Computed values

Task: estimate the LAK on r²SCAN geometries result for a Ga atom (bonded to 4 O; 3.60 Å from the defect) at an O vacancy holding one H (charge -1; as H on metal; the missing O was bonded to 3 In; nearest metals In at 1.9 Å, In at 1.9 Å, In at 2.0 Å, Zn at 2.9 Å and Ga at 3.5 Å) in amorphous InGaZnO4 (cooled at 3 K/ps) (remark: such values missed their lab check; a learned potential made the glass; metals trap two of the electrons, and in HSE06 such forms are almost never as stable as charge +1; includes a lasting rearrangement of the glass).
Answer: quadrupole coupling C_Q of ⁷¹Ga 15.8 MHz